First-principles data

## inverse spinel Mg2SnO4 in Imma
PET-OMAD-S+D3(BJ) (machine-learned potential) results
ΔE (vs. Fd-3m phase): -23.50 meV atom⁻¹

## intermetallic Cu2In in I4/mmm
SOGGA11 results
remark: doubtful
ΔE (vs. Fd-3m phase): 49.27 meV atom⁻¹